First-principles data

We ran LDA on YZn4Ga (space group Cmmm) and found that its density of states within about 0.4 eV of the Fermi level is 0.298 states/eV per atom.

When Zn2PdTa(110) (space group P4/mmm, tetragonal) (d_slab = 10.1 Å) is calculated with r²SCAN, the work function is 4.51 eV.

We ran PBEsol on L12 AlFe3 and found that its volume is 11.7 Å³/atom.

We ran r²SCAN on BiF3(001) (space group Cmcm, orthorhombic) (d_slab = 10.9 Å) and found that its ionization energy is 8.62 eV.

We ran r²SCAN on a Zn dopant on a Ga site (site 3 of 3) in Ga6Ni6Hf (space group C2/m, monoclinic) (1 of 12 replaced) and found that its lattice constant a is 9.462 Å, its lattice constant b is 8.457 Å, its lattice constant c is 4.919 Å, its mean distance from the doped site to its 6 nearest neighbours is 2.464 Å and its change in volume per atom is -0.145 %.

We ran BEEF-vdW on SnInMn (space group P4/mbm, tetragonal) and found that its net magnetic moment is 0.75 μB/atom.

We ran SCAN+rVV10 on a Hg dopant on a Cd site in sphalerite-type CdSe (1 of 16 replaced) (remark: doubtful: it includes the strain energy of another functional's geometry) and found that its substitution energy is 1.01 eV.

When a Lu dopant on a Sc site (4-fold site) in Sc5Si2Sb (space group Fmmm, orthorhombic) (1 of 20 replaced) is calculated with r²SCAN, the substitution energy is 0.27 eV.

When a neutral Se-on-Te antisite (site 2 of 3) in Hg6SeTe5 (space group P2, monoclinic) (24 atoms per supercell, pure elements as reference) is calculated with PBEsol, the formation energy is -0.10 eV.

We ran HSE06 on CsTeSe3 (space group P21/c, monoclinic) and found that its lattice constant a is 7.583 Å, its lattice constant b is 6.865 Å, its lattice constant c is 13.99 Å, its density is 4.569 g/cm³, its mean distance to the nearest neighbour is 2.661 Å and its β of the conventional cell is 96.78 °.

When a thin (111)-oriented layer of TcK2Cl6 (~11 Å thick) is calculated with LDA, the work function is 5.46 eV.

We ran TASK on CsAlC2O6 (space group R-3) and found that its calculated widest gap near the Fermi level is 6.270 eV and its calculated gap between filled and empty levels is 6.270 eV.

We ran rev-vdW-DF2 on a thin (10-10)-oriented layer of Au4Y2Mg3 (roughly 8 angstroms thick, using the ordered phase's crystallographic axes) and found that its density of states within about 0.2 eV of the Fermi level is 0.522 states/eV per atom.

When Y2SiSe(10-10) (space group R-3m, rhombohedral) (d_slab = 7.0 Å) is calculated with r²SCAN, the mean distance to the nearest neighbour is 2.795 Å, the distance between the film's outermost nuclei is 7.000 Å and the shortest distance between two atoms is 2.661 Å.

When a neutral Cl-on-Br antisite in Tl2WCl4Br2 (space group C2/m) (36-atom cell, from the pure elements) is calculated with PBEsol, the formation energy is -0.30 eV.

We ran HSE06 on Na2HOBr(010) (space group P21/m, monoclinic) (d_slab = 3.7 Å) and found that its electron affinity is 1.87 eV.

When a neutral As-on-P antisite in Ga3PAs2 (space group C2221, orthorhombic) (24 atoms per supercell, pure elements as reference) is calculated with mBEEF (remark: doubtful: it includes the strain energy of another functional's geometry), the formation energy is 0.11 eV.

When a Ru dopant on an Ir site in Ir3Sr5O12 (space group P-62m, hexagonal) (1 of 6 replaced) is calculated with r²SCAN, the spin polarisation near the Fermi level is -8.38 %, the net spin moment of the cell is 0.272 μB and the largest spin moment on one atom is 1.205 μB.

When Ni4Pd2Co(11-20) (space group R3m, rhombohedral) (d_slab = 5.1 Å) is calculated with PBEsol, the work function is 4.69 eV.

When a neutral Ga-on-Sb antisite (site 5 of 6) in InGa4AlSb6 (space group Pm) (24-atom cell) is calculated with r²SCAN, the mean outward shift of the defect site's first shell of neighbours is -0.149 Å and the largest shift of a host atom is 0.160 Å.

When Al4CuIr2 (space group R-3m, rhombohedral) is calculated with HSE06, the calculated band gap is 0.00 eV.

We ran HSE06 on a neutral Ga vacancy in GaBa (space group P63/mmc, hexagonal) (24-atom simulation cell) (remark: doubtful) and found that its density of states within about 0.4 eV of the Fermi level is 0.659 states/eV per atom.

When the (110) surface of In2Te (space group C2/m) (12.4 Å film) is calculated with r²SCAN, the density of states within about 0.2 eV of the Fermi level is 0.312 states/eV per atom.

We ran r²SCAN on a thin (110)-oriented layer of WTa3 (around 9 angstroms thick, outermost tungsten swapped out for vanadium) and found that its work function is 4.80 eV.

We ran HSE06 on Os3Ag3K3I2Cl16 (space group P1, triclinic) (near configuration) and found that its calculated widest gap near the Fermi level is 1.464 eV, its calculated gap between filled and empty levels is 1.215 eV, its net spin moment of the cell is 6 μB and its largest spin moment on one atom is 1.353 μB.

We ran r²SCAN on the (001) surface of VB (space group Pnma) (4.3 Å film) and found that its density of states within about 0.2 eV of the Fermi level is 0.702 states/eV per atom.

When the (110) surface of TaVRuAl (space group F-43m) (8.7 Å film) is calculated with r²SCAN, the surface energy is 2.64 J/m2.

We ran r2SCAN+rVV10 on Ni6RuIrGe2Si6 (space group R3, rhombohedral) (remark: doubtful: it includes the strain energy of another functional's geometry) and found that its formation energy is -0.40 eV/atom.

We ran HSEsol on the (10-10) surface of Cd5ZnTe6 (space group P31m) (20.4 Å film) and found that its electron affinity is 3.86 eV.

When Na3Sr2CaSb2Bi (space group Amm2, orthorhombic) is calculated with r²SCAN, the hole mass (harmonic mean over directions) is 0.325 m_e.

We ran MACE-MPA-0 (machine-learned potential) on a neutral Ta-on-Mo antisite in MoTa2Si2C5 (space group P3m1, trigonal) (40 atoms per supercell, pure elements as reference) and found that its formation energy is -0.92 eV.

When neutral interstitial Cu in US2O9 (space group P-1, triclinic) (24-atom simulation cell) is calculated with PBEsol+U, the net spin moment of the cell is 1 μB and the largest spin moment on one atom is 1.049 μB.